First-principles data

Formula & Symmetry & System & Functional & Result \\
\hline
Ca$_2$Zn$_3$GaGe$_4$ & C222 & Hg$_\text{Zn}$ (4-fold site), 1 in 9 & HISS & density of states within about 0.4 eV of the Fermi energy 0.159 states/eV per atom \\
Ba$_3$LaTa$_2$O$_9$ & P$\bar{3}$m1 & Nb$_\text{Ta}$, 1 in 6 & PBEsol & density of states within about 0.4 eV of the Fermi energy 0.208 states/eV per atom \\
CrIn2S4 & Imma & - & BEEF-vdW & density of states within about 0.4 eV of the Fermi energy 0.302 states/eV per atom; spin polarization near the Fermi level -1.17 %; largest local magnetic moment (spin contribution) 3.005 μB \\
Ta$_2$MoS$_5$Se & Cm & - & TASK & density of states within about 0.4 eV of the Fermi energy 0.519 states/eV per atom \\
Co$_3$Si & P6$_3$/mmc & Re$_\text{Co}$, 1 in 18 & LDA & density of states within about 0.4 eV of the Fermi energy 1.315 states/eV per atom \\
ScHfPt$_4$Si$_2$ & Amm2 & Ge$_\text{Si}$ (next to 3 Hf and 6 Pt), 25% Ge & HSE06 & density of states within about 0.4 eV of the Fermi energy 0.244 states/eV per atom \\
Sc$_4$IrNi$_2$Cu & R$\bar{3}$m & Fe$_\text{Ni}$, 12.5% Fe & LDA & density of states within about 0.4 eV of the Fermi energy 0.623 states/eV per atom \\
Hf5Sn3B4N4 & Cm & - & MS0 & density of states within about 0.4 eV of the Fermi energy 0.240 states/eV per atom \\
ZrTa$_2$Pt$_2$Se$_{10}$ & P3m1 & - & r2SCAN+D3(BJ)-ATM+SOC & density of states within about 0.4 eV of the Fermi energy 0.295 states/eV per atom \\
SrCa$_2$In$_2$Ge & Cmcm & neutral V$_\text{In}$, 36-atom cell & HSE06 & density of states within about 0.4 eV of the Fermi energy 0.369 states/eV per atom \\
VNbCSn & P$\bar{6}$m2 & - & PBEsol & density of states within about 0.4 eV of the Fermi energy 0.641 states/eV per atom \\
TaW$_7$ & P$\bar{4}$m2 & Ti$_\text{Ta}$, 1 in 4 & N12 & density of states within about 0.4 eV of the Fermi energy 0.569 states/eV per atom \\
Sc$_2$NbPt$_9$ & P4/mmm & - & LDA+U & density of states within about 0.4 eV of the Fermi energy 0.403 states/eV per atom \\
Mg14MnBi & P-6m2 & - & PBEsol & density of states within about 0.4 eV of the Fermi energy 0.493 states/eV per atom; spin polarization near the Fermi level -17.15 %; largest local magnetic moment (spin contribution) 3.745 μB \\
TaAl$_2$ & Pnma & Ti$_\text{Ta}$, 1 in 8 & r2SCAN & density of states within about 0.4 eV of the Fermi energy 0.368 states/eV per atom \\
RhPO$_5$ & C2/c & neutral V$_\text{Rh}$, 28-atom cell & PBEsol & density of states within about 0.4 eV of the Fermi energy 0.500 states/eV per atom; spin polarization near the Fermi level -25.36 %; M$_{tot}$ per cell 2.654 μB; largest local magnetic moment (spin contribution) 0.308 μB \\